DFT results

The (110) surface of elpasolite Cs2NaYF6 (Fm-3m) was studied in r²SCAN+rVV10, where its surface formation energy equals 0.50 J/m².
the rhombohedral Ba1 Nb2 O11 P2 (0001) surface (R-3m, #166) was studied in r²SCAN, where its surface formation energy equals 0.57 J/m².
the monoclinic Fe1 La6 Tl2 (110) surface (C2/m, #12) (spin-unpolarized) was studied in r²SCAN, where its surface formation energy equals 0.59 J/m².
the Ti2AlC MAX phase (0001) surface was studied in r²SCAN, where its surface formation energy equals 2.16 J/m².
Within r²SCAN, the (21-34) surface of La3YO6 (R-3) is found to have a surface formation energy of 0.98 J/m².
the monoclinic Bi1 K1 O2 (010) surface (C2/c, #15) was studied in r²SCAN, where its surface formation energy equals 0.20 J/m².
Within r²SCAN+rVV10, the (110) surface of LiZnP (F-43m) is found to have a surface formation energy of 0.81 J/m².
the trigonal Ag1 Bi2 Pt1 (01-11) surface (P-3m1, #164) was studied in r²SCAN+rVV10, where its surface formation energy equals 0.82 J/m².
Within r²SCAN+rVV10, the monoclinic Ag1 Pd4 Te1 (001) surface (P2_1/m, #11) is found to have a surface formation energy of 0.87 J/m².
Within r²SCAN, the tetragonal As4 Ga2 Si1 Zn1 (102) surface (I-42m, #121) is found to have a surface formation energy of 0.76 J/m².
Within r²SCAN, the (201) surface of Hf4NiGa (P4/mcc) is found to have a surface formation energy of 2.11 J/m².
the orthorhombic rubidium tetrathiomolybdate (001) surface (Pnma, #62) was studied in r²SCAN+rVV10, where its surface formation energy equals 0.21 J/m².
the tetragonal Al1 Mn1 Ni6 (001) surface (P4/mmm, #123) was studied in r²SCAN, where its surface formation energy equals 2.40 J/m².
the cubic Be1 Co1 (210) surface (Pm-3m, #221) was studied in r²SCAN, where its surface formation energy equals 2.57 J/m².
the tetragonal Al4 Co1 Gd2 Sn2 (001) surface (I4/mmm, #139) was studied in r²SCAN, where its surface formation energy equals 0.75 J/m².
The (0001) surface of Mg3Rh4Pb (R-3m) was studied in r²SCAN, where its surface formation energy equals 1.71 J/m².
Within r²SCAN, the (10-11) surface of Ba3NiSb2O9 (P63/mmc) (remark: may be polar) is found to have a surface formation energy of 1.03 J/m².
Within r²SCAN, the (0001) surface of Ca2NF (R-3m) is found to have a surface formation energy of 0.70 J/m².
the monoclinic Hf1 Mo2 Nb6 (11-3) surface (C2/m, #12) was studied in r²SCAN, where its surface formation energy equals 2.32 J/m².
Within r²SCAN, the hexagonal Sn4 Zr5 (10-10) surface (P6_3/mcm, #193) is found to have a surface formation energy of 1.42 J/m².
the rhombohedral N4 Ti1 Zr3 (01-18) surface (R-3m, #166) was studied in r²SCAN, where its surface formation energy equals 1.51 J/m².
The (131) surface of Hf2ZrN4 (Cmcm) was studied in r²SCAN+rVV10, where its surface formation energy equals 2.24 J/m².
Within r²SCAN, the hexagonal Mn3 N1 (11-21) surface (P6_322, #182) (different surface termination) is found to have a surface formation energy of 1.59 J/m².
Within r²SCAN, the (11-1) surface of LiBa2ZnFeN3 (Cc) is found to have a surface formation energy of 0.60 J/m².
Within r²SCAN+rVV10, the monoclinic Ge1 Rb1 S3 Tl1 (110) surface (C2/m, #12) is found to have a surface formation energy of 0.22 J/m².
the cubic Au1 In1 Zr1 (331) surface (F-43m, #216) was studied in r²SCAN (remark: may be polar), where its surface formation energy equals 1.70 J/m².
The (10-12) surface of Li3V2Sb4 (P63/mmc) was studied in GGA-PBEsol, where its surface formation energy equals 0.93 J/m².
Within r²SCAN+rVV10, the (102) surface of SrCa(CO3)2 (Pmc21) is found to have a surface formation energy of 0.69 J/m².
Within r²SCAN, the monoclinic Mn3 Pd7 (001) surface (C2/m, #12) is found to have a surface formation energy of 1.79 J/m².
The (001) surface of Sr2TiRuO6 (P4/mmm) was studied in r²SCAN, where its surface formation energy equals 1.25 J/m².
the orthorhombic Co2 Mn3 O8 (101) surface (Pmn2_1, #31) was studied in r²SCAN (remark: may be polar), where its surface formation energy equals 1.31 J/m².
the monoclinic As1 Ni1 Zr2 (100) surface (P2_1/m, #11) (spin-unpolarized) was studied in r²SCAN, where its surface formation energy equals 1.78 J/m².